NaSrInF6 in P312, P = 10 GPa; HSE06+BSE; lowest direct exciton binding energy 1.835 eV; optical gap (lowest bright exciton) 6.230 eV; refractive index at λ = 589 nm from the Bethe–Salpeter equation 1.536
ScRhNiCu in F-43m; GGA-PBEsol; bulk modulus B 163 GPa
MgCdGe2P4 in I-4; r2SCAN+SOC; volume 22.2 Å³/atom
PdCuZn2 in P4/mmm; r²SCAN; mass density 9.438 g/cm³; average nearest-neighbour interatomic distance 2.561 Å; lattice constant a 2.996 Å; unit-cell parameter c 5.895 Å; ⟨dNN⟩ (Pd site, 14-fold coordination) 2.775 Å
AgAuInAlS2Se2 in C2; MACE-MPA-0+D3(BJ) (machine-learned potential); volume 23.8 Å³/atom
SrCa4Mg in P4/mmm; GAM; lowest q = 0 optical phonon frequency ν_opt (minus sign if imaginary) 59.82 cm^-1
LiNbO2 in P63/mmc, -2% biaxial strain in the (10-10) plane; HISS; computed minimum vertical band gap 2.550 eV; strain energy Es 9.881 meV/atom; mean in-plane stress (negative in compression) -8.749 GPa
corundum vanadium trioxide, biaxial ε∥ = -2%, (10-10) plane; GGA-PBEsol; lowest q = 0 optical phonon frequency ν_opt (minus sign if imaginary) 211.6 cm^-1